DFT results

C6LaRh3Y2 (space group C2) was studied in HSE06, where its density of states within about 0.4 eV of the Fermi level equals 0.106 states/eV per atom and its energy of mixing from YRhC2 and LaRhC2 in the Amm2 structure equals 15.63 meV/atom.
Within PET-MAD-S 1.6+D3(BJ) (machine-learned potential), AlAsBi4In4 (space group R3m) is found to have a lowest optical phonon at the zone centre (negative if imaginary) of 22.49 cm⁻¹, a mean lattice thermal conductivity at 300 K of 5.907 W/(m K), a lattice thermal conductivity across the c axis at 300 K of 6.431 W/(m K), a lattice thermal conductivity along the c axis at 300 K of 4.858 W/(m K) and a mean lattice thermal conductivity at 300 K with a single isotope of each element of 5.909 W/(m K).
D019 Ni3Sn (biaxially strained by +1.6% in the (0001) plane) was studied in PET-OMAD-S (machine-learned potential), where its lowest optical phonon at the zone centre (negative if imaginary) equals 93.34 cm⁻¹.
Within HSE06, Ba2GeO4 (dibarium germanate) (space group I4/mmm) is found to have a calculated smallest direct gap of 4.580 eV.
Sr3InO (space group Pm-3m) (+2% biaxial strain in the (001) plane) was studied in BEEF-vdW, where its density of states within about 0.2 eV of the Fermi level equals 0.851 states/eV per atom, its energy relative to the unstrained cell equals 1.335 meV/atom and its mean in-plane stress, positive in tension equals 0.515 GPa.
Within B3PW91, BeCd2MgSSe3 (space group Pm) is found to have a calculated smallest direct gap of 2.452 eV.
Within r²SCAN+D3(BJ), O5STi3 (space group P31m) is found to have a highest zone-centre vibration of the computed cell of 636.7 cm⁻¹.
CoIrSi2Sr (space group I-4m2) was studied in PET-OMat-S (machine-learned potential), where its shear modulus (Hill average) equals 67.97 GPa, its Young's modulus (Hill average) equals 161.8 GPa, its elastic constant C11 equals 215.5 GPa, its elastic constant C12 equals 67.61 GPa, its elastic constant C13 equals 52.37 GPa and its elastic constant C33 equals 88.63 GPa.
CrFe2Pd2 (space group I4/mmm) (at 3 GPa) was studied in PBEsol (remark: doubtful; without LO-TO splitting), where its highest zone-center phonon equals 256 cm⁻¹.
Within MS0, As2BaO11Ta2 (space group R-3m) is found to have a volume of 15.7 Å³ per atom.
Within PBEsol, ScPtAgIn (space group F-43m) (remark: without LO-TO splitting) is found to have a highest zone-center phonon of 212 cm⁻¹.
Within HSE06, BSeTiZr (space group P-6m2) (in the ZrTiCSe lattice) is found to have a density of states within about 0.2 eV of the Fermi level of 0.378 states/eV per atom.